{"compound": "Ta5Rh", "space_group": "#65", "method": "HISS", "calculated band gap [eV]": 0.0}
{"compound": "In5NAs4", "space_group": "#44", "method": "HSE06", "calculated band gap [eV]": 0.0}